Computed values

SevenNet-0 (machine-learned potential) gives Sr4Br3Cl5 [Pm] (+5.4% shear strain between [100] and [010]) an energy difference ΔE with respect to the unstrained lattice of 2.489 meV/atom and a σ$_{shear}$ of 0.444 GPa.

MACE-MPA-0 (machine-learned potential) gives CoB [Pnma, No. 62] (under +4.5% shear between [001] and [010]) an energy difference ΔE with respect to the unstrained lattice of 9.041 meV/atom and a σ$_{shear}$ of 8.283 GPa.

DFT-PBEsol predicts that delafossite CuInO$_{2}$ [R$\bar{3}$m, No. 166] (-0.5% [0001] uniaxial strain) has an energy difference ΔE with respect to the unstrained lattice of 0.304 meV/atom and a uniaxial stress (tension positive) of -1.249 GPa.

vdW-DF-C09 predicts that CsBrF2 [R-3m] (-0.75% biaxial strain in the (0001) plane) has an energy difference ΔE with respect to the unstrained lattice of 0.304 meV/atom and a mean in-plane stress σ$_{∥}$ (positive = tensile) of -0.318 GPa.

rMS-RPBEl gives CaSb$_{2}$SnO$_{6}$ [R3, No. 146] (under +0.75% shear between [1$\bar{1}$00] and [0001]) (remark: doubtful) an energy difference ΔE with respect to the unstrained lattice of 0.027 meV/atom and a σ$_{shear}$ of 0.054 GPa.

DFT-PBEsol predicts that InAl$_{3}$AsSb$_{3}$ [Cm, No. 8] ((001) biaxial strain, ε$_{∥}$ = +3%, ε$_{⊥}$ = 0) has an energy difference ΔE with respect to the unstrained lattice of 19.02 meV/atom and a mean in-plane stress σ$_{∥}$ (positive = tensile) of 3.322 GPa.

DFT-r2SCAN gives BaSbO$_{3}$ [R$\bar{3}$, No. 148] (-2.25% equibiaxial strain in (11$\bar{2}$0)) an energy difference ΔE with respect to the unstrained lattice of 10.65 meV/atom and a mean in-plane stress σ$_{∥}$ (positive = tensile) of -5.263 GPa.

DFT-PBEsol gives MgLuAlO$_{4}$ [Imma, No. 74] (+2% [010] uniaxial strain) an energy difference ΔE with respect to the unstrained lattice of 2.703 meV/atom and a uniaxial stress (tension positive) of 3.732 GPa.

MACE-MPA-0 (machine-learned potential) predicts that Y2TeSeF2 [C2/m] (-0.5% biaxial strain in the (010) plane) has an energy difference ΔE with respect to the unstrained lattice of 0.415 meV/atom and a mean in-plane stress σ$_{∥}$ (positive = tensile) of -0.568 GPa.

DFT-PBEsol gives In$_{2}$NP [P3m1, No. 156] (-1.5% equibiaxial strain in (0001)) an energy difference ΔE with respect to the unstrained lattice of 4.170 meV/atom and a mean in-plane stress σ$_{∥}$ (positive = tensile) of -2.335 GPa.

DFT-r2SCAN gives c-Zr$_{3}$N$_{4}$ (+1% equibiaxial strain in (001)) an energy difference ΔE with respect to the unstrained lattice of 2.608 meV/atom and a mean in-plane stress σ$_{∥}$ (positive = tensile) of 3.621 GPa.

PET-OMat-S (machine-learned potential) gives post-perovskite MgGeO$_{3}$ ([010] axis strained by +2.25%, remaining dimensions unchanged) an energy difference ΔE with respect to the unstrained lattice of 4.579 meV/atom and a uniaxial stress (tension positive) of 6.803 GPa.

MACE-MPA-0 (machine-learned potential) predicts that Cd$_{4}$Zn$_{2}$SeS$_{3}$Te$_{2}$ [C2, No. 5] (-3% equibiaxial strain in (001)) has an energy difference ΔE with respect to the unstrained lattice of 7.735 meV/atom and a mean in-plane stress σ$_{∥}$ (positive = tensile) of -1.484 GPa.

r2SCAN+rVV10 predicts that hexagonal MoTe$_{2}$ (-1% [1$\bar{1}$00] uniaxial strain) has an energy difference ΔE with respect to the unstrained lattice of 0.980 meV/atom and a uniaxial stress (tension positive) of -1.223 GPa.

DFT (LDA) predicts that AuAgCl$_{6}$ [P312, No. 149] (under +3.38% shear between [0001] and [1$\bar{1}$00]) has an energy difference ΔE with respect to the unstrained lattice of 1.121 meV/atom and a σ$_{shear}$ of 0.487 GPa.

DFT-r2SCAN predicts that Al3N2P [Imm2] (-1.6% biaxial strain in the (001) plane) has an energy difference ΔE with respect to the unstrained lattice of 4.745 meV/atom and a mean in-plane stress σ$_{∥}$ (positive = tensile) of -3.678 GPa.